## ramanite-(Rb) (RbB5O6(OH)4·2H2O)
r2SCAN and r2SCAN+rVV10 results
largest Pockels coefficient: 1.04 pm/V
largest n3r: 3.13 pm/V
largest n3r over the permittivity along the field: 0.69 pm/V